Calculated properties

[HISS] hafnium oxide in Pca2_1, no. 29, substitutional tungsten on the hafnium site, M_tot = 1 μ_B at q = -5, M_tot = 0 μ_B at q = -6 (remark: one charge is never the lowest (negative U); the same atoms are lower as another defect; an unsure charge correction; such barriers missed their lab check, and real ones can be far lower): Eb,n (classical, CC diagram, q = -5 before capture) = 0.28 eV, Marcus barrier height for electron trapping at the defect with charge -5 = 0.16 eV
[r2SCAN+rVV10] α-cristobalite SiO2(101) with 4.9 single silanols per nm², loss peak (mostly the O-H stretch of OH bonded to Hf; the higher in wavenumber of 2 such) in the infrared difference spectrum (after less before, reacting groups only, field normal to the surface, 20 cm-1 line width) of the step Hf-O-H* + SiMe3(NMe2) → Hf-O-SiMe3* + HNMe2 (earlier: HfCl4 binds at O-H and loses Cl as HCl, then H2O replaces the grafted group's Cl with OH, releasing HCl (three times)), 1.6 nm² cell (remark: such values missed their lab check in r2SCAN+rVV10; the product may have lower forms): ν̃_harm = 3928 cm⁻¹